Task: estimate the PET-OMAD-S (machine-learned potential) result for MoCu (space group Pnma).
Answer: enthalpy of formation 0.25 eV atom⁻¹